Calculations on CuMoF₆ (P1̄, no. 2) with r2SCAN+U yield an E_form of -2.40 eV/atom.
With r²SCAN, we obtain for Ni₂PdSe₃ (P6₃/mcm, no. 193) an E_form of -0.30 eV/atom.